Calculated properties

We ran r2SCAN on Y2Ti4Al3C3 in C2/c, No. 15 and found that its barycentre of the filled part of the C 2p band referenced to the Fermi energy is -2.98 eV.
We ran r2SCAN+rVV10 on FrTl3Cl8 in P-3m1, No. 164 and found that its average volume of francium atoms by Bader partitioning is 46.5 Å^3, its average volume of thallium atoms by Bader partitioning is 25.9 Å^3 and its average volume of chlorine atoms by Bader partitioning is 36.5 Å^3.